* Tb3O8Se2Cl in Pnma: r2SCAN shifted to the HSE06 gap (remark: 4f levels left out) onset of direct absorption at 1 per μm 5.79 eV, computed onset above band gap 0.17 eV, onset of direct absorption at 10 per μm 5.86 eV, direct absorption at 589 nm 0.00 per μm, efficiency of an ideal solar cell 0.5 μm thick by direct absorption 0.0 %
* C10H22MgO2 in C2/c: r2SCAN+rVV10 shifted to the HSE06 gap onset of direct absorption at 1 per μm 4.59 eV, computed onset above band gap 0.02 eV, onset of direct absorption at 10 per μm 5.32 eV, direct absorption at 589 nm 0.00 per μm, efficiency of an ideal solar cell 0.5 μm thick by direct absorption 0.0 %
* C7H7N3O in P21/c: r2SCAN+rVV10 shifted to the HSE06 gap onset of direct absorption at 1 per μm 4.29 eV, computed onset above band gap 0.16 eV, onset of direct absorption at 10 per μm 4.46 eV, direct absorption at 589 nm 0.00 per μm, efficiency of an ideal solar cell 0.5 μm thick by direct absorption 0.0 %
* Sn2YNaBr8 in P2/m: r2SCAN+rVV10 shifted to the HSE06 gap onset of direct absorption at 1 per μm 3.39 eV, computed onset above band gap 0.01 eV, onset of direct absorption at 10 per μm 3.68 eV, direct absorption at 589 nm 0.00 per μm, efficiency of an ideal solar cell 0.5 μm thick by direct absorption 1.6 %
* Ho2NBrCl2 in C2/m: r2SCAN+rVV10 shifted to the HSE06 gap (remark: 4f levels left out) onset of direct absorption at 1 per μm 3.62 eV, computed onset above band gap 0.77 eV, onset of direct absorption at 10 per μm 4.45 eV, direct absorption at 589 nm 0.00 per μm, efficiency of an ideal solar cell 0.5 μm thick by direct absorption 0.6 %
* AmTi2O6 in C2/m: r2SCAN shifted to the HSE06 gap onset of direct absorption at 1 per μm 3.12 eV, computed onset above band gap 0.43 eV, onset of direct absorption at 10 per μm 4.13 eV, direct absorption at 589 nm 0.00 per μm, efficiency of an ideal solar cell 0.5 μm thick by direct absorption 3.9 %
* C3H8NaO6P in P21/c: r2SCAN+rVV10 shifted to the HSE06 gap onset of direct absorption at 1 per μm 6.08 eV, computed onset above band gap 0.08 eV, onset of direct absorption at 10 per μm 6.15 eV, direct absorption at 589 nm 0.00 per μm, efficiency of an ideal solar cell 0.5 μm thick by direct absorption 0.0 %
* NaFeGaH6 in P312: r2SCAN shifted to the HSE06 gap onset of direct absorption at 1 per μm 3.61 eV, computed onset above band gap 0.16 eV, onset of direct absorption at 10 per μm 4.17 eV, direct absorption at 589 nm 0.00 per μm, efficiency of an ideal solar cell 0.5 μm thick by direct absorption 1.0 %
* α-TeO2 in P41212: r2SCAN shifted to the HSE06 gap onset of direct absorption at 1 per μm 4.21 eV, computed onset above band gap 0.06 eV, onset of direct absorption at 10 per μm 4.51 eV, direct absorption at 589 nm 0.00 per μm, efficiency of an ideal solar cell 0.5 μm thick by direct absorption 0.0 %
* LiTaO3 in Pnma: r2SCAN shifted to the HSE06 gap onset of direct absorption at 1 per μm 4.85 eV, computed onset above band gap 0.08 eV, onset of direct absorption at 10 per μm 4.98 eV, direct absorption at 589 nm 0.00 per μm, efficiency of an ideal solar cell 0.5 μm thick by direct absorption 0.0 %
* NdC6N9 in Cmcm: r2SCAN shifted to the HSE06 gap (remark: 4f levels left out) onset of direct absorption at 1 per μm 5.22 eV, computed onset above band gap 0.37 eV, onset of direct absorption at 10 per μm 5.51 eV, direct absorption at 589 nm 0.00 per μm, efficiency of an ideal solar cell 0.5 μm thick by direct absorption 0.0 %
* C26H18Br2Cl2CuN4O6S2 in P-1: r2SCAN+rVV10 shifted to the HSE06 gap onset of direct absorption at 1 per μm 3.22 eV, computed onset above band gap 0.30 eV, onset of direct absorption at 10 per μm 3.74 eV, direct absorption at 589 nm 0.00 per μm, efficiency of an ideal solar cell 0.5 μm thick by direct absorption 2.0 %
* Tl2MnF5·H2O in Cmcm: r2SCAN+U+rVV10 shifted to the HSE06 gap onset of direct absorption at 1 per μm 3.93 eV, computed onset above band gap 0.55 eV, onset of direct absorption at 10 per μm 5.99 eV, direct absorption at 589 nm 0.00 per μm, efficiency of an ideal solar cell 0.5 μm thick by direct absorption 0.2 %
* TiNdLiO4 in P4/nmm: r2SCAN shifted to the HSE06 gap (remark: 4f levels left out) onset of direct absorption at 1 per μm 4.38 eV, computed onset above band gap 0.31 eV, onset of direct absorption at 10 per μm 5.31 eV, direct absorption at 589 nm 0.00 per μm, efficiency of an ideal solar cell 0.5 μm thick by direct absorption 0.0 %
* C16H21N3 in Cc: r2SCAN+rVV10 shifted to the HSE06 gap onset of direct absorption at 1 per μm 4.35 eV, computed onset above band gap 0.05 eV, onset of direct absorption at 10 per μm 5.49 eV, direct absorption at 589 nm 0.00 per μm, efficiency of an ideal solar cell 0.5 μm thick by direct absorption 0.0 %
* KLuSe2O8 in R-3: r2SCAN shifted to the HSE06 gap onset of direct absorption at 1 per μm 6.62 eV, computed onset above band gap 0.62 eV, onset of direct absorption at 10 per μm 6.81 eV, direct absorption at 589 nm 0.00 per μm, efficiency of an ideal solar cell 0.5 μm thick by direct absorption 0.0 %